According to r2SCAN+rVV10 with HSE06 band edges, Al_Cd in AlCdSbTe [R3m] (at the defect's most favorable μ limit) has a charge-state +1 formation energy (EF at the VB maximum) of -0.67 eV, a charge-state 0 formation energy (EF at the VB maximum) of 1.09 eV and a charge-state -1 formation energy (EF at the VB maximum) of 2.93 eV. At the r2SCAN with HSE06 band edges level, V_S in ScCuS2 [P3m1] (1c position, (x, y, z) = (2/3, 1/3, 0.14)) (remark: further charges may be stable) shows a charge-state transition level (+2/0) referenced to the VBM of 0.66 eV and a charge-state transition level (+2/0) under the CBM of 1.23 eV. At the hybrid DFT (HSE06) level, N_O in high-temperature clinoenstatite (MgSiO3) (Wyckoff site 8f, x = 0.15, y = 0.47, z = 0.88) shows a charge-state transition level (+1/0) referenced to the VBM of 1.16 eV, a charge-state transition level (+1/0) under the CBM of 5.42 eV, a charge-state transition level (0/-1) referenced to the VBM of 2.68 eV and a charge-state transition level (0/-1) under the CBM of 3.90 eV. According to r2SCAN+U+rVV10, MnCd2Br6 [P-31m] has a cell volume per atom of 28.1 Å3/atom. At the DFT (r2SCAN) level, the (0001) surface plane of NiAs-type BiNi [P63/mmc] (Bi termination above Ni) shows a WF of 4.22 eV. According to DFT (r2SCAN), Si on Hf's site in monoclinic HfO2 [P21/c] has a charge-state transition level (+1/0) referenced to the VBM of 0.11 eV and a charge-state transition level (0/-1) referenced to the VBM of 3.89 eV. According to DFT (r2SCAN), the (10-10) surface plane of ZnTi2N MAX phase (half a plane of N termination above Ti2Zn) has a specific surface energy of 2.17 J m-2. According to r2SCAN with HSE06 band edges, v_Cu in sulvanite VCu3S4 [P-43m] (at the defect's most favorable μ limit) has a charge-state 0 formation energy (EF at the VB maximum) of 1.22 eV and a charge-state -1 formation energy (EF at the VB maximum) of 1.33 eV. At the r2SCAN with HSE06 band edges level, P_N in AlN [F-43m] (remark: further charges may be stable) shows a N_unpaired (q = +4) of 0.00, a N_unpaired (q = +2) of 2, a N_unpaired (q = +1) of 1 and a N_unpaired (q = 0) of 0.00. At the hybrid DFT (HSE06) level, C on P's site in Be2Si2As3P [C2] shows a charge-state transition level (0/-1) referenced to the VBM of 0.05 eV and a charge-state transition level (0/-1) under the CBM of 1.56 eV. At the DFT (r2SCAN) level, the (100) surface of Ti4Ge3Si [P21/m] (ending in Ti2GeSi over 2 Ge) shows an outward shift δz of outer Ge atoms with respect to mid-slab of 0.06 angstrom, an outward shift δz of outer Si atoms with respect to mid-slab of -0.03 angstrom and an outward shift δz of outer Ti atoms with respect to mid-slab of -0.20 angstrom. According to DFT (r2SCAN), the (110) surface of InGa7As8 [F-43m] (ending in Ga4As4 over InGa3As4 and, on the other side, ending in InGa3As4 over Ga4As4) has an average surface energy of 0.67 J m-2 and an azimuthally averaged mean surface stress (tensile > 0) of 0.6 N/m. At the r2SCAN+rVV10 level, Bi2TeS5 [Cmcm] shows an IE (monolayer) of 5.89 eV, an electron affinity (EA) of a single layer of 4.84 eV, a monolayer thickness between outermost atomic centers of 5.79 angstrom, a bulk interlayer spacing of 6.98 angstrom and a nearest atom-pair distance across the interlayer gap of 3.12 angstrom. According to r2SCAN+rVV10, V_P[0] in MnPS3 [C2/m] (P-rich regime) has a ΔEf of 2.53 eV. At the r2SCAN with HSE06 band edges level, Ba_Hf in Hf3Ba4O10 [I4/mmm] (Wyckoff position 4e at (0, 0, 0.14)) (remark: further charges may be stable) shows a charge-state transition level (0/-2) referenced to the VBM of 1.81 eV and a charge-state transition level (0/-2) under the CBM of 3.38 eV. According to DFT (r2SCAN), Ge on Y's site next to interstitial O in cubic Y2O3 [Ia-3] (remark: Ge_Y–O_i(-1) is lower with its parts further apart) has a metastable charge-state transition level (0/-1) referenced to the VBM of 1.07 eV and a metastable charge-state transition level (-1/-2) referenced to the VBM of 3.41 eV. According to hybrid DFT (HSE06), the (001) surface of GaAl3O6 [P-1] (ending in Al2O4 over GaAl, from the bulk band edges) has an ionisation energy of 7.81 eV. At the DFT (r2SCAN) level, the (100) surface of TaMoC [P4/nmm] (ending in half a plane of TaMoC over TaMoC) shows a WF of 3.93 eV. According to r2SCAN+rVV10, SnTe2Se6 [C2/m] has an exfoliation energy (E_exf) of 18.6 meV/Å², an E_exf per atom of 82 meV per atom and an IE (monolayer) of 5.64 eV. At the r2SCAN with HSE06 band edges level, Mg_Y in thortveitite-type Y2Si2O7 (at the defect's most favorable μ limit) (remark: further charges may be stable) shows a charge-state 0 formation energy (EF at the VB maximum) of 1.86 eV and a charge-state -1 formation energy (EF at the VB maximum) of 3.53 eV. At the hybrid DFT (HSE06) level, Ga_Ge in Ag2GeO3 [P212121] (remark: further charges may be stable) shows a charge-state transition level (0/-1) referenced to the VBM of 0.42 eV and a charge-state transition level (0/-1) under the CBM of 0.89 eV. At the PBE0 level, Y on Ca's site in CaF2 [Fm-3m] (remark: the host may rearrange around Y_Ca(-1)) shows a metastable charge-state transition level (0/-1) referenced to the VBM of 9.12 eV. According to DFT (r2SCAN), Pd9Te4 [P21/c] has a Pd–Te nearest-neighbor distance of 2.61 angstrom. At the r2SCAN+rVV10 with HSE06 band edges level, F_O in C16H16O5S [P-1] (2i Wyckoff site with reduced coordinates (0.1, 0.23, 0.45)) (remark: further charges may be stable) shows a zero-phonon transition energy for electron capture by the q = +1 defect of 2.70 eV, a structural relaxation energy after a defect of charge +1 captures an electron of 0.33 eV, a mean phonon energy of the q → q − 1 electron-capture transition with q = +1 of 119 meV, a classical energy barrier to non-radiative electron capture by the defect in charge state +1 of 4.24 eV, an emission peak energy for radiative electron capture in charge state +1 of 2.37 eV and a luminescence band width at room temperature for capture of an electron by the defect with charge +1 of 0.47 eV.